formula; space group; theory; formation energy [eV/atom]
YSc2MgRh4; R-3m; r2SCAN; -0.90
Ba6Rh2Pt; P-31m; r2SCAN; -0.35
WCrMn2Fe2Al2; P-4m2; r2SCAN; -0.06
CsTmS2; R-3m; r2SCAN+rVV10; -2.18